Calculated properties

C adatoms on the ferromagnetic Co(0001) face, 2.1 C atoms/nm², most stable site | rev-vdW-DF2 | wavenumber ν̃ of the lowest of three localised carbon vibrations in a static lattice 479 cm-1 | vibrational wavenumber of C in the frozen host (intermediate mode of three) 484 cm-1 | C vib. freq. (fixed host, max. of 3 modes) 583 cm-1
an extra C atom in amorphous Ta50Si20N30, in one cell, at the most stable site, with nearby atoms Ta 2.11, Ta 2.11, Ta 2.19, Ta 2.25, Ta 2.43, Ta 2.44 Å away | r2SCAN meta-GGA (remark: a learned potential made the glass) | wavenumber of the lowest of three localised carbon modes in a rigid host 413 cm-1 | frequency of the second-lowest of the three carbon vibrational modes with the host held fixed 567 cm-1 | ω_max of the three C vibrational modes in the frozen-host approximation 728 cm-1
an extra C atom in amorphous Ru37Ta37N26, in one cell, at the most stable site, with nearby atoms Ru 2.05, Ru 2.12, Ta 2.13, Ru 2.16, Ta 2.29, Ta 2.29 Å away | r2SCAN meta-GGA (remark: a learned potential made the glass) | wavenumber of the lowest of three localised carbon modes in a rigid host 411 cm-1 | frequency of the second-lowest of the three carbon vibrational modes with the host held fixed 536 cm-1 | ω_max of the three C vibrational modes in the frozen-host approximation 719 cm-1